First-principles data

* CaSiF6 in Fm-3m: r2SCAN-L (remark: doubtful) hole mass (harmonic mean over directions) 4.951 m_e
* In5As2Sb3 in R3m: r2SCAN lattice constant a 4.515 Å, lattice constant c 55.24 Å, density 5.565 g/cm³, mean distance to the nearest neighbour 2.731 Å, shortest distance from In to its first shell of neighbours 2.646 Å, longest distance from In to its first shell of neighbours 2.842 Å